Simulation summary

* Ba2InZrO6 (Fm-3m): DFT-r2SCAN stiffness constant D in the magnon dispersion E = Dq² 1300 meV Å², exchange stiffness 3.4 pJ/m
* YSi3N5 (P2_12_12_1), valence-band holes: r²SCAN + SOC largest ratio of power factor to scattering time at 300 K 11 ×10¹⁰ W/(m K² s), largest ratio of power factor to scattering time at 600 K 14 ×10¹⁰ W/(m K² s), largest ratio of power factor to scattering time at 900 K 14 ×10¹⁰ W/(m K² s)
* Ni3PtSi2 (P4mm): DFT-r2SCAN Vzz(Pt) -12.9 ×10²¹ V/m², Pt quadrupolar asymmetry parameter ηQ 0.00
* NbP(001) (I4_1md) on a FeS2(100) (Pa-3) substrate: r²SCAN+rVV10 (remark: this method failed a lab check: work of separation) ideal work of separation 1.65 J m-2
* a-Si0.3333O0.6667, I_{O} defect, averaged over sites: DFT-HSE06 (remark: this method missed its lab check; a learned potential made the glass; HSE06 spreads holes too much in silica) ε_vert(+1→0) − E_VBM 7.07 eV, vertical charge transition level below the CBM, charge +1 to 0 0.43 eV, ε_vert(-1→0) − E_VBM 3.06 eV, vertical charge transition level below the CBM, charge -1 to 0 4.43 eV
* Cr2ZnN (R3m): r²SCAN + SOC MAE per unit volume 0.26 MJ/m³, magnetic anisotropy energy (MAE) 0.038 meV per magnetic atom
* LaAuZn4 (Cmcm), Mössbauer hyperfine parameters of 197Au: DFT-r2SCAN Au quadrupole splitting 1.01 mm/s, Vzz(Au) 8.94 ×10²¹ V/m², Au quadrupolar asymmetry parameter ηQ 0.63
* β-ZrI2: r²SCAN + SOC (remark: The undoped crystal's own electrons and holes change the coefficient by 10 μV/K or more up to 10¹⁸ per cm³ at 300 K, up to 10²⁰ at 600 K and up to 10²⁰ at 900 K, and the second set's often at heavier doping and lower temperature too. Those values, of which some even have their sign reversed, hang on the gap, and on giving electrons and holes the same relaxation time. r2SCAN usually makes a gap too narrow. HSE06 gives these bands a gap of 0.65 eV) S_undoped(300 K) -1 μV K⁻¹
* Sc2Co3Ni (P63/mmc): r²SCAN + SOC MAE per unit volume 0.44 MJ/m³, magnetic anisotropy energy (MAE) 0.074 meV per magnetic atom, magnetocrystalline anisotropy field μ₀H_A 2.2 T, dimensionless magnetic hardness (κ) 1.49, theoretical (BH)_max 49 kJ/m³
* Sr2Mg2Sb3 (C2/m): r²SCAN+rVV10 and r²SCAN conduction-band Fröhlich electron–phonon coupling constant 0.711, binding energy of the electron polaron 15 meV, polaron effective mass m*p (electron) 0.51 m_e, hole polaron effective mass 0.51 m_e
* Cs3PbMn2Br9 (P-3m1): r²SCAN + SOC MAE per unit volume 0.0078 MJ/m³, magnetic anisotropy energy (MAE) 0.012 meV per magnetic atom
* CaSn4Te5 (Immm), holes: r²SCAN + SOC (remark: The undoped crystal's own electrons and holes change the coefficient by 10 μV/K or more up to 10¹⁸ per cm³ at 600 K and up to 10¹⁹ at 900 K, and the second set's often at heavier doping and lower temperature too. Those values hang on the gap, and on giving electrons and holes the same relaxation time. r2SCAN usually makes a gap too narrow. HSE06 gives these bands a gap of 0.40 eV) largest ratio of power factor to scattering time at 300 K 18 ×10¹⁰ W/(m K² s), largest ratio of power factor to scattering time at 600 K 46 ×10¹⁰ W/(m K² s), largest ratio of power factor to scattering time at 900 K 75 ×10¹⁰ W/(m K² s)